Q: What does PBE+D3(BJ) give for ZrHf2S4Se2 in P3m1 (+1% biaxial strain in the (0001) plane)?
A: The unit-cell edge length a is 3.688 Å, the lattice constant c is 17.48 Å, the theoretical density is 5.926 g/cm3, the mean nearest-neighbour (NN) spacing is 2.581 Å, the shortest Hf–neighbor distance in the first coordination shell is 2.545 Å and the longest Hf–neighbour distance in the first coordination sphere is 2.678 Å.

Task: estimate the DFT (PBE) result for Os2Fe3C in P41212.
Answer: unit-cell edge length a 6.511 Å and lattice constant c 6.491 Å